Simulation summary

transformation of surface-bound Hf(NH2)F2 into surface-bound Hf(HF)(NH)F on the hafnium/nitrogen-terminated (100) face of HfN
functional: optB88-vdW//rev-vdW-DF2
remark: this method puts whole depositions too far uphill
reaction energy (each species adsorbed separately): 2.09 eV

gas-phase ligand-exchange reaction TiF4 + GeH4 → TiHF3 + GeH3F
functional: ωB97X-D3(BJ)
reaction entropy at 298 K and 1 bar: 27.2 J/(mol K)
zero-point contribution to the reaction enthalpy: -0.8 kJ/mol

cyclo[C(CH2CH3)(SiH3)CHCHCHCH](ads) → EtCp(ads) + SiH3(ads) on NiSi(010) with Ni/Si termination (b < a < c setting)
functional: rev-vdW-DF2
remark: not checked against measurements; a pose with a barely broken bond is lower
reaction energy (each species adsorbed separately): -0.20 eV

Ta (Im-3m), Pd randomly substituted for Ta, concentration of 3.0 per 100 host sites
functional: r2SCAN on PBEsol geometries
rough share of the projected density of states at the Fermi level (on Ta): 99 %
rough share of the projected density of states at the Fermi level (on Pd): 1 %

Si(NH2)(OCH3)3 + NH3 → Si(NH2)2(OCH3)2 + CH3OH protolysis transition state in the gas phase, along the singlet reaction coordinate
functional: ωB97X-D3(BJ)
H-O distance (forming bond): 1.24 Å
H-O Mayer bond order (forming bond): 0.43

H/Ge(001)-(2×1) (fully covered apart from the reacting sites), band of the umbrella of GeH3 bonded to Ge (2 modes per cell) at the reacting site after the step Ge2H6(g) → GeH3* + GeH3* (at the two atoms of one dimer (bare Ge and bare Ge)), cell covering 2.6 square nanometres
functional: rev-vdW-DF2
remark: not checked against measurements; the product may have lower forms
infrared intensity (per cell, field normal to the surface): 170 km/mol

HfZrO4 (Cmmm), Ga substituting for Hf
functional: HSE06
remark: a charge may not be stable; the carriers may be the host's own; the host's gap may be too narrow; not checked against measurements
transition level below conduction band (-1/-3): 0.14 eV

reaction IrCp(CO)2* → IrCp(CO)* + CO* on Ir(211) precovered with 7.7 CO per nm², 1.82 nm² of surface per periodic cell
functional: harmonic transition-state theory on RPBE//rev-vdW-DF2
remark: an adsorbate's ring lies on the surface, and has nearly left its metal; an adsorbed state may be short-lived; may be too fast, as any rise to the separated fragments isn't counted; the reactant is unbound in this method, so this means little
log10 of the forward rate constant in s⁻¹ (200 °C): 12.0
log10 of the forward rate constant in s⁻¹ (300 °C): 12.1
log10 of the forward rate constant in s⁻¹ (400 °C): 12.2

the aqueous cleavage of the Si-N bond of Si(OH)3-N(CH3)SiH3 (a cluster model of SiCN) by water (helped by H3PO4), 3 further explicit waters, etchant at 1 mol/L, associative path
functional: LC-ωPBE-D3(BJ)/SMD//B3LYP-D4
remark: this method missed its lab check
Gibbs energy of the reactant complex relative to the separated reactants (25 °C): 11.5 kJ/mol
Gibbs energy of the first transition state relative to the separated reactants (Si-O forms, 25 °C): 33.4 kJ/mol
Gibbs energy of the first intermediate relative to the separated reactants (adduct, 25 °C): 19.8 kJ/mol
Gibbs energy of the second intermediate relative to the separated reactants (adduct, 25 °C): 18.5 kJ/mol
Gibbs energy of the product complex relative to the separated reactants (25 °C): -53.2 kJ/mol

HI on Ru(0001) precovered with C7H11 (2,4-dimethylpentadienyl) at 1.3 per nm², 1.59 nm² cell, dmpd: 2,4-dimethylpentadienyl
functional: rev-vdW-DF2
remark: this method missed its lab check on clean surfaces; an adsorbed state may be short-lived
adsorption energy (negative if bound): -0.82 eV

anatase TiO2 co-doped with 1 Gd and 1 Ta on Ti sites per 16 formula units, space group P1, lowest-energy configuration sampled, fully relaxed at zero pressure, a ≤ b in the parent anatase frame, single domain, strain held fixed, 0 K
functional: LDA
remark: the same calculation in r2SCAN+rVV10 missed its lab check; the cell is polar, so this may be a frozen ferroelectric's response
permittivity between fields of ±1 MV/cm (along a): 72.1
polarization induced by 1 MV/cm (along a, in the stiffer sense): 5.23 μC/cm²
energy density stored at 1 MV/cm (along a, in the stiffer sense): 2.40 J/cm³
polarization induced by 1 MV/cm (along a, in the softer sense): 7.36 μC/cm²
energy density stored at 1 MV/cm (along a, in the softer sense): 2.87 J/cm³

cleavage of the Si-H bond of SiH(GeH3)2-H (a cluster model of SiGe) by OH⁻ with N(CH3)4⁺ in aqueous solution, associative mechanism, 3 additional explicit waters, preformed etchant complex at 1 mol/L
functional: LC-ωPBE-D3(BJ)/SMD//B3LYP-D4
remark: this method missed its lab check; in ωB97M-V/SMD it lies below a neighboring minimum, so is no barrier from that side
Gibbs energy of the third transition state relative to the separated reactants (H transfer, 25 °C): 52.9 kJ/mol

MgZnO2(Pmc21):Nb_Zn 6.25%, 1.3×10²¹ cm⁻³, ordered alloy, periodic dopants in charge state q = 0, undoped lattice parameters from r2SCAN, w/o SOC
functional: LAK on r2SCAN geometries
remark: not checked against measurements
Fermi level above the conduction band edge (undoped host with as many electrons in rigid bands): 1.084 eV
density of states at the Fermi level (undoped host with as many electrons in rigid bands): 2.3e+21 per eV per cm³

ZB GaAs, complex of the Ga vacancy and B substituting for Ga, charge -1, spin 1, about Cs symmetry, nucleus: As with 4 Ga at 2.45 to 2.48 Å, 6.87 Å from the atom with the most spin, mean of 2 alike
functional: r2SCAN on HSE06 geometries
remark: the isotropic part lacks core polarization; in a test radical the isotropic part was over 25% off the all-electron value
isotropic ⁷⁵As hyperfine coupling a: 11.3 MHz
axial ⁷⁵As hyperfine coupling b (A∥ = a + 2b): 8.63 MHz

vitreous Y2Si2O7, one Ne atom, at one cell's bottleneck, in a ring of 2 Y, 2 Si and 4 O atoms, centred 1.51 Å from the nearest atom of the undisturbed glass, closest contact Ne to O 2.22 Å
functional: r2SCAN+rVV10
remark: not checked against measurements; a learned potential made the glass; bonds of the glass change
barrier to permeation (highest point of the easiest path through the glass, relative to the free gas): 1.93 eV
barrier to diffusion (highest point of the easiest path through the glass, relative to the lowest site): 1.96 eV
zero-point correction to the barrier to permeation: 0.04 eV

O vacancy near the interface of SiO2 on Si0.5Ge0.5(001) strained to Si, 0.9 Å into the Si0.5Ge0.5 from interface 1, total charge 0, reaction: Si-Si + HF → Si-F + H-Si
functional: HISS
remark: one path at one site in one model; the reactants have a lower arrangement; not checked against measurements
forward barrier: 0.86 eV
reaction energy (final less initial state): -1.83 eV

wurtzite AlN (P6_3mc), complex of Li substituting for Al and Ge substituting for Al, charge 0, spin 1/2, about Cs symmetry, nucleus: Li with 4 N at 1.94 to 2.33 Å, part of the defect, 2.33 Å from the atom with the most spin
functional: HSE06
isotropic ⁷Li hyperfine coupling a: -6.94 MHz
axial ⁷Li hyperfine coupling b (A∥ = a + 2b): 2.86 MHz
quadrupole coupling eQVzz/h of ⁷Li: -0.40 MHz
field-gradient asymmetry η: 0.17
net spin on the atom (in its Voronoi cell): 0.024 electrons
net s spin on the atom (in its PAW sphere): -0.001 electrons

an extra Ag atom in amorphous ZrB2, relaxed from the largest voids, mean over sites
functional: r2SCAN
remark: not checked against measurements; a learned potential made the glass
solution energy (against bulk Ag): 1.27 eV

gas-phase ligand-exchange reaction WBr5 + Al(CH3)2Cl → WBr4Cl + Al(CH3)2Br
functional: CCSD(T)//ωB97X-D3(BJ)
remark: not checked against measurements; strong spin-orbit coupling is left out
reaction enthalpy at 298 K: 4.2 kJ/mol

amorphous oxide of In and Zn in the atomic ratio 1:3, O atom (bonded to 2 In and 2 Zn at 1.95 to 2.12 Å), no defects, quench #5
functional: LAK on r2SCAN geometries
remark: such values missed their lab check; a learned potential made the glass
quadrupole coupling C_Q of ¹⁷O: -2.35 MHz

cyclo[CH(SiCl)CHCHCHCH](ads) → cyclo[CH(Si)CHCHCHCH](ads) + Cl(ads) on Si-terminated HfSi(210) (axis convention b < c < a)
functional: harmonic transition-state theory on optB88-vdW//rev-vdW-DF2
remark: the same calculation in rev-vdW-DF2 missed its lab check on barriers
log10 of the forward rate constant in s⁻¹ (200 °C): 10.6
log10 of the forward rate constant in s⁻¹ (300 °C): 11.0
log10 of the forward rate constant in s⁻¹ (400 °C): 11.2
log10 of the backward rate constant in s⁻¹ (300 °C, per site at unit coverages): 12.0

TiBr4 adsorbed on Si-terminated C54-TiSi2(111) precovered with 17.6 H per nm², 1.36 nm² cell
functional: rev-vdW-DF2
remark: the surface itself rearranges; an adsorbed state may be short-lived; the layer has a lower arrangement that the search missed; the search may have missed a lower arrangement of the layer; may include a further rebuilding of the surface
net Bader charge on the adsorbate: -0.07 e
work function change on adsorption: 0.36 eV
highest harmonic wavenumber of the adsorbate: 362 cm-1

amorphous SiO2 bearing 4.1 OH groups per square nanometer, Cl atom (bonded to Mo; accepting 2 H bonds from O; one of 5 alike) of intact adsorbed MoCl5, surface concentration Γ = 0.69 nm⁻²
functional: HSE06 ΔSCF on r2SCAN+rVV10 geometries
remark: its lab check passed, but had no case like this; one small patch, and a learned potential made the glass; the surface is metastable, as it has a lower form
core-level Cl 2p3/2 binding energy (from the vacuum level of the adsorbate-free surface, calibrated to one measured line): 204.94 eV

perovskite (BaTiO3)_8 containing 1 Ba-site Ca and 1 Ti-site Hf, single quasi-random supercell, zero stress
functional: PBEsol
remark: not checked against measurements
energy relative to 0.875 perovskite BaTiO3 + 0.125 perovskite CaHfO3: 55.8 meV per formula unit